Calculated properties

r2SCAN with a full core hole predicts that an O atom (neighbours Ga at 1.87 Å (which has 4 O), Ga at 1.90 Å (4 O), In at 2.23 Å (6 O)) in underdense amorphous InGaZnO4 of density 5.24 g/cm³ (quenched, defect-free, sample ID 1, 1 eV broadening applied, energy calibrant: measured ZnO peak) (remark: not checked against measurements; a learned potential made the glass) has a peak absorption cross section at the oxygen K edge (1st peak out of 3) of 1.25 Mb, an O K-edge absorption cross section at the 2nd of 3 peaks of 0.52 Mb and an O K-edge XANES intensity at the top of peak 3 of 3 (as a cross section) of 0.34 Mb.